r2SCAN+rVV10 gives Cl6CoK2Na (space group I4/m) a density of 2.65 g/cm³, an energy above competing phases of 22 meV/atom and a cohesive energy of 3.30 eV/atom.

r2SCAN+rVV10 gives GeTe3Tl (space group R-3) a density of 6.78 g/cm³, a cohesive energy of 2.86 eV/atom and a states at Fermi level of 0.074 per eV per atom.

DFT-PBEsol predicts that BaBi2O4 (space group C2/m) has a density of 7.09 g/cm³.

r2SCAN+U predicts that Ba2FeO5V (space group Cmmm) has a density of 6.09 g/cm³ and an energy above competing phases of 139 meV/atom.

DFT-r2SCAN predicts that RhSiU (space group Pnma) has a density of 11.31 g/cm³, an energy above competing phases of 14 meV/atom, a cohesive energy of 5.99 eV/atom and a states at Fermi level of 0.72 per eV per atom.

DFT-r2SCAN predicts that Sb3Zr5 (space group P63/mcm) (no spin) has a density of 7.55 g/cm³, a cohesive energy of 5.26 eV/atom and a states at Fermi level of 1.162 per eV per atom.

DFT-PBE predicts that B2CTi2 (space group R-3m) has a density of 4.66 g/cm³, an energy above competing phases of 3 meV/atom, a cohesive energy of 7.15 eV/atom and a states at Fermi level of 0.11 per eV per atom.

DFT-r2SCAN predicts that ScTiFe4Si4 (space group Pmc21) has a density of 5.60 g/cm³, an energy above competing phases of 6 meV/atom, a cohesive energy of 5.14 eV/atom and a states at Fermi level of 0.29 per eV per atom.

DFT-r2SCAN predicts that Ru4B5P (space group P-6m2) has a density of 8.11 g/cm³ and a states at Fermi level of 0.421 per eV per atom.

r2SCAN+D4 predicts that ClH4P (space group P63mc) has a density of 1.30 g/cm³.

DFT-r2SCAN gives lithium magnesium germanate (Li2MgGeO4) (space group C2221) a density of 3.21 g/cm³, an energy above competing phases of 12 meV/atom and a cohesive energy of 4.86 eV/atom.

DFT-r2SCAN predicts that LiMnTe2 (space group Pna21) has a density of 4.34 g/cm³, an energy above competing phases of 139 meV/atom, a cohesive energy of 2.94 eV/atom and a states at Fermi level of 0.36 per eV per atom.